- SiGe3O8 in P3m1, no. 156: rigid-ion Morse (force field) (remark: doubtful: the cell and its end members may not have kept one structure) ΔE_mix vs. P63/mmc SiO2 and P63/mmc GeO2 10.47 meV/atom
- SiGeO4 in P63mc: SevenNet-l3i5 (machine-learned potential) (remark: doubtful: the cell and its end members may not have kept one structure) ΔE_mix vs. P63/mmc SiO2 and P63/mmc GeO2 1.649 meV/atom